Calculated properties

Calculations on a bilayer of GaSe-type In2SSe (S-In-In-Se from the bottom) on InSe in AbbA CbbC stacking (site order bottom to top, uppercase = anion, coherently strained layers) with rev-vdW-DF2 (remark: not checked against measurements) yield a valence band maximum relative to the vacuum above of -5.789 eV and a conduction band minimum relative to the vacuum above of -4.838 eV. Calculations on Se-Ga-Ga-S-S-Ga-Ga-Se (bottom to top) Ga2SSe bilayer of GaSe-type layers in AbbA CbbC stacking (registry given bottom first, anions in caps) with rev-vdW-DF2 with spin-orbit coupling (remark: not checked against measurements) yield a valence band maximum relative to the vacuum above (at 0.14 of the way from Γ to K) of -5.737 eV, a share of the valence band maximum on layer 1 from the bottom of 50 %, a share of the valence band maximum on layer 2 from the bottom of 50 %, a conduction band minimum relative to the vacuum above (at Γ) of -4.121 eV, a share of the conduction band minimum on layer 1 from the bottom of 50 % and a share of the conduction band minimum on layer 2 from the bottom of 50 %. With optB86b-vdW, we obtain for a bilayer of H-WSTe (Te-W-S from the bottom) on H-WSTe (S-W-Te from the bottom) in AbA CbC stacking (registry given bottom first, anions in caps) (remark: not checked against measurements) a valence band maximum relative to the vacuum above of -5.897 eV and a conduction band minimum relative to the vacuum above of -4.765 eV. Calculations on monolayer InS isostructural with GaSe, on a monolayer of polar Ga2Se3 isostructural with α-In2Se3 (1×1 on 1×1 supercell, polar layer strained to match, its dipole pointing toward the GaSe-type InS on its fourfold side) with r2SCAN+rVV10 (remark: not checked against measurements) yield a valence band maximum relative to the vacuum above (at 0.33 of the way from Γ to M) of -5.339 eV, a share of the valence band maximum on layer 1 from the bottom of 100 %, a share of the valence band maximum on layer 2 from the bottom of 0.00 %, a conduction band minimum relative to the vacuum above (at Γ) of -4.434 eV, a share of the conduction band minimum on layer 1 from the bottom of 27 % and a share of the conduction band minimum on layer 2 from the bottom of 73 %. Calculations on a bilayer of WSiGeN4 (N-Si-N-W-N-Ge-N from the bottom) in AbBcBbA CaAbAaC stacking (registry given bottom first, anions in caps) with HSE06 on r2SCAN+rVV10 geometries (remark: not checked against measurements) yield a valence band maximum relative to the vacuum above (at Γ) of -5.843 eV, a share of the valence band maximum on layer 1 from the bottom of 1 %, a share of the valence band maximum on layer 2 from the bottom of 99 %, a conduction band minimum relative to the vacuum above (at K) of -4.283 eV, a share of the conduction band minimum on layer 1 from the bottom of 100 % and a share of the conduction band minimum on layer 2 from the bottom of 0.00 %. Calculations on a bilayer of HfSSe (S-Hf-Se from the bottom) on HfSSe (Se-Hf-S from the bottom) in AcB AcB stacking (registry given bottom first, anions in caps) with r2SCAN+rVV10 (remark: not checked against measurements) yield a valence band maximum relative to the vacuum above (at Γ) of -6.138 eV, a share of the valence band maximum on layer 1 from the bottom of 50 %, a share of the valence band maximum on layer 2 from the bottom of 50 %, a conduction band minimum relative to the vacuum above (at M) of -5.061 eV, a share of the conduction band minimum on layer 1 from the bottom of 50 % and a share of the conduction band minimum on layer 2 from the bottom of 50 %. With r2SCAN+rVV10, we obtain for a 5-layer stack of InSe in AbbA BccB CaaC AbbA CaaC stacking (sites lettered from the bottom, anions in capitals) (remark: not checked against measurements) a valence band maximum relative to the vacuum above (at 0.07 of the way from Γ to K) of -5.674 eV, a share of the valence band maximum on layer 1 from the bottom of 10 %, a share of the valence band maximum on layer 2 from the bottom of 25 %, a share of the valence band maximum on layer 3 from the bottom of 31 %, a share of the valence band maximum on layer 4 from the bottom of 24 % and a share of the valence band maximum on layer 5 from the bottom of 10 %. Calculations on a bilayer of GaSe-type Ga2SSe (Se-Ga-Ga-S from the bottom) on PtSe2 in AbC BaaB stacking (sites lettered from the bottom, anions in capitals, strained to a common lattice) with LDA (remark: not checked against measurements) yield a valence band maximum relative to the vacuum above of -5.637 eV and a conduction band minimum relative to the vacuum above of -4.589 eV. With HSE06 on r2SCAN+rVV10 geometries, we obtain for parallel-stacked bilayer GaSe in the AbbA BccB configuration (biaxial strain ε = -4%, site order: bottom to top, uppercase = anion) (remark: not checked against measurements) a valence band maximum relative to the vacuum above (at 0.20 of the way from Γ to K) of -6.250 eV, a share of the valence band maximum on layer 1 from the bottom of 49 %, a share of the valence band maximum on layer 2 from the bottom of 51 %, a conduction band minimum relative to the vacuum above (at K) of -3.380 eV, a share of the conduction band minimum on layer 1 from the bottom of 98 % and a share of the conduction band minimum on layer 2 from the bottom of 2 %. With rev-vdW-DF2 with spin-orbit coupling, we obtain for a bilayer of GaSe-type Ga2SeTe (Se-Ga-Ga-Te from the bottom) in AbbA BccB stacking (registry given bottom first, anions in caps) (remark: not checked against measurements) a valence band maximum relative to the vacuum above (at Γ) of -4.726 eV, a share of the valence band maximum on layer 1 from the bottom of 100 %, a share of the valence band maximum on layer 2 from the bottom of 0.00 %, a conduction band minimum relative to the vacuum above (at Γ) of -4.151 eV, a share of the conduction band minimum on layer 1 from the bottom of 24 % and a share of the conduction band minimum on layer 2 from the bottom of 76 %. Calculations on SnS2 under HfSSe (S-Hf-Se from the bottom), AbC AcB-stacked bilayer (site order bottom to top, uppercase = anion, coherently strained layers) with HSE06 on r2SCAN+rVV10 geometries (remark: not checked against measurements) yield a valence band maximum relative to the vacuum above (at Γ) of -6.328 eV, a share of the valence band maximum on layer 1 from the bottom of 0.00 %, a share of the valence band maximum on layer 2 from the bottom of 100 %, a conduction band minimum relative to the vacuum above (at M) of -5.055 eV, a share of the conduction band minimum on layer 1 from the bottom of 59 % and a share of the conduction band minimum on layer 2 from the bottom of 41 %. Calculations on a vdW bilayer of In2S3 with α-In2Se3-type layers stacked AcBbA BcCaB and their four-coordinate sides in contact (compressive normal stress of 4 GPa across the layers, letters run bottom to top, capital letters denote anions) with rev-vdW-DF2 with spin-orbit coupling (remark: not checked against measurements; a layer's own planes slip at some shifts, so it may keep its form only by symmetry) yield a valence band maximum relative to the vacuum above (at 0.33 of the way from Γ to M) of -7.219 eV, a share of the valence band maximum on layer 1 from the bottom of 98 %, a share of the valence band maximum on layer 2 from the bottom of 2 %, a conduction band minimum relative to the vacuum above (at Γ) of -6.295 eV, a share of the conduction band minimum on layer 1 from the bottom of 44 % and a share of the conduction band minimum on layer 2 from the bottom of 56 %.